DFT results

- palladium cluster (n = 5) on a bare TiN(111) substrate with an titanium-terminated surface, most stable structure located, not reacted with the substrate: r2SCAN+rVV10 (remark: this method missed its lab check; a larger cell may hold a lower, longer shape; the slab's magnetism may be an artefact) mean adsorption energy per atom relative to free atoms (positive = exothermic) 5.20 eV, energy to split into supported clusters of 3 and 2 atoms 0.48 eV
- a 2-atom Pt cluster on graphene, lowest form found, unreacted with the surface: DFT (PBEsol) (remark: the same calculation in r2SCAN+rVV10 missed its lab check; the program warned about an electronic state) mean adsorption energy per atom relative to free atoms (positive = exothermic) 2.77 eV